DFT results

PBEsol on HSE06 geometries gives a complex of Y at the Al position and a N self-interstitial in aluminum nitride (charge +1, spin 1, about C1 symmetry, nucleus: Al with 5 N at 1.85 to 2.30 Å, 2.3 Å from the atom with the most spin) an e²qQ/h of ²⁷Al of 16.9 MHz and an integrated spin magnetization in the atom's Voronoi volume of 0.025 electrons.